Simulation summary

tetragonal La2O2Te [I4/mmm, #139] by DFT (PBEsol) (remark: without LO-TO splitting) -> top zone-centre optical mode 419 cm^-1
monoclinic K2Li4LaAcAs4 [C2/m, #12], +0.5% biaxial strain in the (001) plane by DFT (PBEsol) (remark: doubtful) -> static k value 20.8
tetragonal Al2CO [P-4m2, #115] by PET-OMAD-S (machine-learned potential) -> polycrystalline shear modulus in the Voigt-Reuss-Hill approximation 64.25 GPa, aggregate Young's modulus Y (VRH) 167.0 GPa, elastic stiffness coefficient c11 296.3 GPa, elastic stiffness coefficient c12 109.9 GPa, elastic stiffness coefficient c13 134.8 GPa, elastic stiffness coefficient c33 119.0 GPa
trigonal RaMgPH [P3m1, #156] by DFT (PBEsol) (remark: without LO-TO splitting) -> top zone-centre optical mode 941 cm^-1
hexagonal WRh3 [P63/mmc, #194] by optB86b-vdW -> E_f -0.29 eV atom⁻¹
CaYPt2 [P4/mmm], -0.75% uniaxial strain along [001] by DFT (r2SCAN) (remark: without LO-TO splitting) -> top zone-centre optical mode 238 cm^-1
orthorhombic ZrSiSb2 [Amm2, #38] by MS-PBEl -> calculated band gap 0.00 eV
rhombohedral Mg2LaNbO6 [R3, #146] by r2SCAN-L -> calculated band gap 3.69 eV
tetragonal NaGaSiO4 [I-4, #82] by DFT (PBEsol) (remark: without LO-TO splitting) -> top zone-centre optical mode 912 cm^-1
MgSn2S3 [P-3m1] by hybrid DFT (HSE06) (remark: doubtful: it includes the strain energy of another functional's geometry) -> E_f -0.68 eV atom⁻¹
wurtzite MgTe [P63mc, #186], -2% uniaxial strain along [11-20] by DFT (r2SCAN) -> calculated minimum direct energy gap 3.098 eV; vs expt.: unstrained MgTe (β, wurtzite, P63mc): band gap = 3.49 eV (direct)
rhombohedral LaNi2Mg [R-3m, #166] by vdW-DF-C09 -> E_f -0.13 eV atom⁻¹